Calculated properties

Crystal & Symmetry & Theory & Remark & Result & observed \\
\hline
In3Ag2Mg4 & P-1, triclinic & r2SCAN & - & elastic constant (C11) 84.0 GPa; elastic constant (C12) 46.6 GPa; elastic constant (C13) 37.6 GPa; elastic constant (C22) 74.7 GPa; elastic constant (C23) 45.5 GPa; elastic constant (C33) 79.5 GPa & - \\
BiCe3Rb4S8 & R-3m, rhombohedral & r2SCAN+rVV10 & - & nearest neighbours (Bi–S) 2.86 Å; nearest neighbours (Ce–S) 2.87 Å; nearest neighbours (Rb–S) 3.33 Å & - \\
Y3Rh4P4 & Immm & r2SCAN & metallic, and in good metals electrons carry most of the heat & bulk over shear modulus 2.04; longitudinal sound speed 5.98 km/s; transverse sound speed 3.26 km/s; mean sound speed 3.63 km/s; Debye temperature 425 K; minimum lattice thermal conductivity 1.1 W/(m K) & - \\
BiSbTe3 & P21/m, monoclinic & r2SCAN+rVV10 & - & electron density of states mass 0.36 m_e; effective density of conduction states at 300 K 5.4e+18 per cm³; distance to the next conduction band 0.40 eV; hole mass 0.59 m_e; hole density of states mass 1.9 m_e; effective density of valence states at 300 K 6.4e+19 per cm³ & BiSbTe3 (R-3m): hole mass = 0.14 m_e (single crystal, cyclotron mass, field normal to sample surface, p-type metallic sample, Shubnikov-de Haas oscillations) \\
KPbCrF6 & P-31c & r2SCAN+U & - & electron mass (in the ab plane) 1.7 m_e; electron mass (along c) 1.2 m_e & - \\
ThP2 & Pnma & r2SCAN & - & colour CIELAB (L*) 75; colour CIELAB (a*) 0.00; colour CIELAB (b*) -4; colour CIELAB (C*) 4 & - \\
ZnV4C2S & P-6m2, hexagonal & r2SCAN & - & interband ε2 (3 eV) 9.9; interband ε2 (5 eV) 13 & - \\
AgBi2Se3F & P21/m & r2SCAN & - & calculated least direct gap 1.18 eV; calculated band gap with spin-orbit coupling 0.42 eV & - \\
Pd8ZnP2 & C2/m & r2SCAN & - & colour CIELAB (L*) 79; colour CIELAB (a*) 1; colour CIELAB (b*) 2; colour CIELAB (C*) 2 & - \\
NbFeBa2O6 & P-3m1, trigonal & r2SCAN+U & - & energy of formation -2.91 eV per atom & - \\
Au3MgSr3 & C2/m, monoclinic & r2SCAN & - & nearest neighbours (Mg–Au) 2.72 Å; nearest neighbours (Au–Au) 2.93 Å; nearest neighbours (Sr–Au) 3.22 Å & - \\
RbLiCdS2 & C2/m & r2SCAN+rVV10 shifted to the HSE06 gap & - & onset of direct absorption at 1 per μm 3.03 eV; calculated onset above band gap 0.08 eV; onset of direct absorption at 10 per μm 4.09 eV; direct absorption at 589 nm 0.00 per μm; efficiency of an ideal solar cell 0.5 μm thick by direct absorption 4.3 % & - \\
C10H11NO8Zn & P21, monoclinic & r2SCAN+rVV10 & - & bulk over shear modulus 1.92; longitudinal sound speed 5.08 km/s; transverse sound speed 2.81 km/s; mean sound speed 3.13 km/s; Debye temperature 456 K; minimum lattice thermal conductivity 1.4 W/(m K) & - \\
C2H3Cl3 & Pnma & r2SCAN+rVV10 & - & electrons per atom (filled shells, C 2p) 3.0; electrons per atom (filled shells, H 1s) 0.6; band centre from the valence band top (filled shells, H 1s) -3.71 eV; electrons per atom (filled shells, Cl 3p) 5.1; band centre from the valence band top (filled shells, Cl 3p) -1.69 eV & - \\
Ca4SiN4 & P21/c, monoclinic & r2SCAN & - & shear modulus 49.5 GPa; Young's modulus 126 GPa; Poisson ratio 0.27; density 3.04 g/cm³; hydrostatic bulk modulus 90.6 GPa; universal anisotropy index 1.3 & - \\
Zn3Pd2Ni & P-3m1, trigonal & r2SCAN & - & plasma frequency 6.24 eV; rms Fermi velocity 6.42 ×10⁵ m/s; resistivity times mean free path 8.96 ×10⁻¹⁶ Ω m²; lowest plasma frequency 6.23 eV; highest plasma frequency 6.25 eV; resistivity times mean free path along best axis 8.71 ×10⁻¹⁶ Ω m² & - \\
Np3Hg2CsCl12 & C2/m, monoclinic & r2SCAN+U & - & nearest neighbours (Np–Cl) 2.51 Å; nearest neighbours (Hg–Hg) 2.98 Å; nearest neighbours (Cs–Cl) 3.57 Å & - \\
IrCr & Pmma, orthorhombic & r2SCAN & - & elastic constant (C44) 145 GPa; elastic constant (C55) 94.9 GPa; elastic constant (C66) 143 GPa & - \\
NaMgF3 & Pnma & r2SCAN & - & distance to the next valence band 0.00 eV & - \\
Ni4CeLi & F-43m, cubic & r2SCAN & - & plasma frequency 2.85 eV; rms Fermi velocity 1.73 ×10⁵ m/s; resistivity times mean free path 11.4 ×10⁻¹⁶ Ω m² & - \\
Heusler InMnNi2 & - & r2SCAN & - & net moment 1.21 μB per atom & saturation moment per atom = 1.11 μB (L2_1) \\
La2Si & C2/m, monoclinic & r2SCAN & - & mean Bader charge (La) 0.77 e; mean Bader charge (Si) -1.54 e & - \\
MnHfAs & P21/m, monoclinic & r2SCAN & - & net spin moment (with spin-orbit coupling) 0.78 μB per formula unit & - \\
GaCu2Sr2 & C2/c, monoclinic & r2SCAN & - & electrons per atom (filled shells, Cu 3d) 9.8; band centre from the Fermi level (filled shells, Cu 3d) -2.93 eV; electrons per atom (filled shells, Ga 4s) 1.6; band centre from the Fermi level (filled shells, Ga 4s) -6.16 eV; electrons per atom (filled shells, Ga 4p) 3.3; band centre from the Fermi level (filled shells, Ga 4p) -1.92 eV & - \\